| Formula | Space group | System | Functional | Result |
|---|---|---|---|---|
| 1T-TiSSe | - | two-dimensional (2D) nanosheet, 2 layers | PW91 | electronic DOS in a window of about ±0.2 eV centered on the Fermi energy 0.228 states/eV per atom |
| ordered In0.5Al0.5Sb | #115 | - | mBJ | calculated widest band gap in the vicinity of the Fermi level 1.192 eV; calculated E_gap (HOMO-LUMO) 1.192 eV |
| elpasolite cesium sodium yttrium fluoride | - | Lu_Y, 1 in 4 | r2SCAN meta-GGA | calculated widest band gap in the vicinity of the Fermi level 7.195 eV; calculated E_gap (HOMO-LUMO) 7.195 eV |
| chalcopyrite MgSnP2 (110) | - | 8.4 Å film | DFT (PBE) | electron affinity (EA) 4.31 eV |